We ran rev-vdW-DF2 on the band of the bend of OH bonded to Ga and Hf (the lower in wavenumber of 2 such; one mode per cell) at the reacting site after the step O-HfCl3* + H2O → O-HfCl2(OH)* + HCl (earlier: HfCl4 binds at O-H and loses Cl as HCl) on amorphous InGaZnO4 surface with 6.9 OH groups per nm² (slab model with a cell area of 1.2 nm²) (remark: such values missed their lab check in r2SCAN+rVV10; one small patch, and a learned potential made the glass; other bonds also changed, which the equation doesn't show; the product may have lower forms) and found that its ω_harm is 671 cm^-1.
When the band of the C-O stretch of CO bonded to Ru (the lower in wavenumber of 2 such; one mode per cell) at the reacting site after the step Ru(dmbd)(CO)3 → Ru(dmbd)(CO)2* + CO (dmbd = 2,3-dimethylbutadiene) on β-phase Si3N4 (0001) surface with areal densities of 6.0 NH2/nm² and 6.0 NH/nm² (slab model with a cell area of 1.5 nm²) is calculated with rev-vdW-DF2 (remark: such values missed their lab check in r2SCAN+rVV10; the product may have lower forms), the ω_harm is 1890 cm^-1.
When the band of the antisymmetric Ir-O stretch of O bonded to three Ir (2 modes per cell) at the reacting site after the step MoO2Cl2 → MoOCl2* + O* on bare Ir(111) (1.0 nm² cell) is calculated with r²SCAN+rVV10 (remark: such values missed their lab check in r2SCAN+rVV10; the product may have lower forms), the intensity-weighted band center in the harmonic approximation is 373 cm^-1.
When the band of the bend of CH bonded to two C and two Mo (mixed with the bend of CH bonded to two C and Mo; the 2nd highest in wavenumber of 5 such; 2 modes per cell) at the reacting site after the step C5H5* → C5H4* + H* (earlier: Cp is adsorbed alone) on adsorbate-free Mo(110) (slab model with a cell area of 1.1 nm²) is calculated with r²SCAN+rVV10 (remark: such values missed their lab check in r2SCAN+rVV10; the product may have lower forms), the intensity-weighted band center in the harmonic approximation is 1054 cm^-1.
When a complex of boron incorporated on the silicon sublattice and an oxygen antisite on the nitrogen site (B(Si)–O(N)) in N2OSi2 (space group Cmc2_1) (charge 0, C1 symmetry, local vibrational mode: the 2nd highest of 2, in a phonon gap) is calculated with r2SCAN (remark: its lab check passed, but had no case like this; may lie within the host's longitudinal optical band), the harmonic vibrational wavenumber is 810 cm^-1 and the harmonic LVM frequency for ¹⁰B instead of ¹¹B at the defect B site is 814 cm^-1.
We ran HSE06 on a complex of chlorine incorporated on the sulfur sublattice and oxygen incorporated on the sulfur sublattice (Cl(S)–O(S)) in 2H-MoS2 (2H polytype, at the measured lattice, charge +1, C3v symmetry, local vibrational mode: the 3rd highest of 3, mostly of atoms other than the defect's O, in a phonon gap) (remark: its lab check passed, but had no case like this) and found that its harmonic vibrational wavenumber is 253 cm^-1.
We ran HSE06 at r²SCAN's lattice on a complex of lithium incorporated on the gallium sublattice and nitrogen incorporated on the oxygen sublattice (Li(Ga)–N(O)) in monoclinic Ga2O3 (charge +3, at a 4-fold site of Ga and a 3-fold site of O, C1 symmetry, local vibrational mode: the 2nd highest of 3, mainly a stretch of O-N) (remark: its lab check passed, but had no case like this) and found that its harmonic vibrational wavenumber is 1377 cm^-1.
We ran r2SCAN on a complex of magnesium incorporated on the gallium sublattice and oxygen incorporated on the phosphorus sublattice (Mg(Ga)–O(P)) in 3C-GaP (charge 0, C3v symmetry, local vibrational mode: the highest of 2, shared by the defect's Mg and O) (remark: the cell may be too small; may lie within the host's longitudinal optical band) and found that its harmonic vibrational wavenumber is 409 cm^-1, its harmonic frequency calculated in the 64-atom host supercell with one k-point is 410 cm^-1 and its ω_harm (²⁶Mg substituted for ²⁴Mg at the defect Mg) is 407 cm^-1.
When the band of the O-H stretch of weakly hydrogen-bonded OH bonded to Si (the higher in wavenumber of 2 such; 2 modes per cell) at the reacting site before the step Zr-O-H* + HfCl4 → Zr-O-HfCl3* + HCl (earlier: ZrCl4 binds at O-H and loses Cl as HCl, then H2O replaces the grafted group's Cl with OH, releasing HCl (three times)) on α-cristobalite SiO2(101) slab bearing 4.9 single silanols (≡Si-OH) per square nanometer of surface (slab model with a cell area of 1.6 nm²) is calculated with r²SCAN+rVV10 (remark: such values missed their lab check in r2SCAN+rVV10), the intensity-weighted band center in the harmonic approximation is 3762 cm^-1 and the harmonic frequency of the deuterated isotopologue (D replacing H) is 2740 cm^-1.
We ran r2SCAN on hydrogen at an interstitial site (H(i)) in θ-Al2O3 (charge -1, Cs symmetry, local vibrational mode: the 2nd highest of 3) and found that its harmonic vibrational wavenumber is 1808 cm^-1 and its harmonic frequency with the defect's H replaced by D is 1298 cm^-1.
When Mg on Hf's site next to S on O's site in monoclinic HfO2 (space group P21/c) (charge +4, at a 3-fold site of O, C1 symmetry, local vibrational mode: the highest of 2) is calculated with HSE06 at r²SCAN's lattice (remark: its lab check passed, but had no case like this), the harmonic vibrational wavenumber is 1055 cm^-1.
When a complex of boron incorporated on the gallium sublattice and the nitrogen self-interstitial (B(Ga)–N(i)) in α-GaN (charge -1, Cs symmetry, local vibrational mode: the highest of 10, shared by the defect's N and B) is calculated with HSE06 at r²SCAN's lattice, the harmonic vibrational wavenumber is 1280 cm^-1.
We ran r2SCAN on a complex of boron incorporated on the magnesium sublattice and a vacant oxygen site (B(Mg)–Va(O)) in periclase (MgO) (charge +2, Cs symmetry, local vibrational mode: the 4th highest of 4) (remark: its lab check passed, but had no case like this) and found that its harmonic vibrational wavenumber is 746 cm^-1 and its harmonic LVM frequency for ¹⁰B instead of ¹¹B at the defect B site is 767 cm^-1.
When the band of the symmetric Ge-H stretch of GeH3 bonded to Ge (one mode per cell) at the reacting site after the step GeH4(g) → GeH3* + H* (at two bonded surface atoms (bare Ge and bare Ge)) on otherwise H-covered Si(110) (1.3 nm² cell) is calculated with r²SCAN+rVV10 (remark: the product may have lower forms), the ω_harm is 2114 cm^-1, the 0→1 transition wavenumber (Morse oscillator estimate) is 2036 cm^-1 and the harmonic frequency of the deuterated isotopologue (D replacing H) is 1499 cm^-1.
When Be on Ge's site in diamond-cubic Ge (space group Fd-3m) (at the measured lattice, charge -2, Td symmetry, local vibrational mode: the only one, 3-fold degenerate) is calculated with PBEsol, the harmonic frequency calculated in the 64-atom host supercell with one k-point is 550 cm^-1.
When the band of the antisymmetric C-H stretch of CH3 bonded to Si (6 modes per cell) at the reacting site after the step O-H* + SiMe3(NMe2) → O-SiMe3* + HNMe2 on (OH + H)/AlN(10-10) at full coverage (one OH atop each surface Al, one H atop each surface N) (slab model with a cell area of 0.9 nm²) is calculated with r²SCAN+rVV10 (remark: the product may have lower forms), the intensity-weighted band center in the harmonic approximation is 3084 cm^-1, the 0→1 transition wavenumber (Morse oscillator estimate) is 2957 cm^-1 and the harmonic frequency of the deuterated isotopologue (D replacing H) is 2280 cm^-1.